Computed values

- Mg on Hf's site in a stack of amorphous HfO₂ between TiN(001) electrodes, d = 2.4 Å from the electrode's outermost plane, interface 1, 1 N + 5 O coordination, 8.6×10¹³ cm^-2: r2SCAN meta-GGA (remark: one site in one model) Bader electrons gained by the electrode from the defect -0.88, d_min of the Mg atom (bond to O) 1.970 Å, Bader charge of the Mg atom 1.76 e
- bare Co(0001) slab, O atom (bonded to H and C, and to Co of the surface) of intact adsorbed BuOH, at a coverage of 1.19/nm²: PBEsol ΔSCF on r²SCAN+rVV10 geometries (remark: its lab check passed, but had no case like this) O 1s core-level binding energy (CLBE, Fermi-level reference, aligned to one measured peak) 533.03 eV
- F-terminated monoclinic HfO₂(001) (7.6 bridging F/nm²), surface Hf atom (bonded to 4 O and 2 F, and to F of the adsorbate; 0.8 Å below the adsorbate-free surface's top heavy atom) beside reacted NF3 (split into NO (with O from the slab, with no bond to the surface) and 3 × F (on Hf)), at a coverage of 0.95/nm²: HSE06 ΔSCF on r²SCAN+rVV10 geometries (remark: its lab check passed, but had no case like this; one of several forms of this termination; the surface is metastable, as it has a lower form; other products may be lower; less sure for a transition metal in a compound) Hf 4f7/2 core-level shift with respect to the substrate line 0.05 eV
- amorphous In-Ga oxide (In:Ga = 2:1), H atom (neighbours In at 1.96 Å (which has 6 O), In at 2.00 Å (5 O); nearest O at 2.65 and 2.67 Å) at interstitial H (charge -1; as H on metal; nearest metals In at 2.0 Å, In at 2.0 Å, Ga at 3.0 Å, Ga at 3.2 Å and In at 3.5 Å): LAK on r²SCAN geometries (remark: such values missed their lab check, which had only other elements; a learned potential made the glass; usually not the lowest form at this charge; includes a lasting rearrangement of the glass) ²H quadrupole coupling constant C_Q 0.036 MHz, EFG asymmetry parameter η 0.54